Simulation summary

When MnBr2 [P-3m1] is calculated with r²SCAN+U+rVV10, the magnetic moment is 0.00 μ_B/atom.
When Li3WO3N [I-43m] is calculated with r2SCAN, the magnetic moment is 0.00 μ_B/atom.
When Li3B5O9 [P21] is calculated with r2SCAN, the magnetic moment is 0.00 μ_B/atom.
We ran LDA on Li4CeSn2 [R-3m] and found that its magnetic moment is 0.00 μ_B/atom.
When Y3Ir [Pnma] is calculated with r2SCAN, the magnetic moment is 0.00 μ_B/atom.
When Ga3Ge4P3 [Imm2] is calculated with r2SCAN, the magnetic moment is 0.00 μ_B/atom.
When Zr5Sb3Se [P63/mcm] is calculated with r2SCAN, the magnetic moment is 0.00 μ_B/atom.
We ran PBEsol on LuPd2Au [I-4m2] and found that its magnetic moment is 0.00 μ_B/atom.
When ZrCu3Hg5 [I4mm] is calculated with r²SCAN+rVV10, the magnetic moment is 0.00 μ_B/atom.
We ran r2SCAN on LaTiNbO6 [R3] and found that its magnetic moment is 0.00 μ_B/atom.
We ran r2SCAN on Ca2Pt3 [Immm] and found that its magnetic moment is 0.00 μ_B/atom.
When HfBr2Cl2 [P2/c] is calculated with r²SCAN+rVV10, the magnetic moment is 0.00 μ_B/atom.